Computed values

tetragonal AuCo2Ta in P4/mmm | r²SCAN | volume 13.8 Å³ per atom
triclinic Cu7MnZn4 in P-1 | r²SCAN | distance between the nearest copper and zinc atoms 2.53 Å | distance between the nearest manganese and copper atoms 2.58 Å
monoclinic C6H10Cl2CuN14 in P21/c | r2SCAN+rVV10 | average atomic basin volume of copper from Bader analysis 10.5 Å3 | average atomic basin volume of carbon from Bader analysis 7.7 Å3 | average atomic basin volume of nitrogen from Bader analysis 13.0 Å3 | average atomic basin volume of hydrogen from Bader analysis 5.5 Å3 | average atomic basin volume of chlorine from Bader analysis 26.5 Å3
Na3PaSn2Se6 in C2/m | r2SCAN+rVV10 | distance between the nearest protactinium and selenium atoms 2.78 Å | distance between the nearest tin and selenium atoms 2.96 Å | distance between the nearest sodium and selenium atoms 2.97 Å
orthorhombic FeGd3O6 in Cmc21 | r2SCAN+U | volume 13.9 Å³ per atom
monoclinic Co2IrO9Sr3 in C2 | r2SCAN+U | calculated band gap 0.57 eV
trigonal LaSb2Zn2 in P-3m1 | r2SCAN+rVV10 | Zn quadrupolar coupling constant CQ (absolute value) 0.187 MHz | highest ν_NQR(Zn) 0.056 MHz | principal EFG component Vzz at the Sb site -10.9 ×10²¹ V/m² | Sb quadrupolar asymmetry parameter ηQ 0.00 | Sb quadrupolar coupling constant CQ (absolute value) 143 MHz | highest ν_NQR(Sb) 43.0 MHz
tetragonal Cu2GeLaSi in I4mm | r²SCAN | volume 17.5 Å³ per atom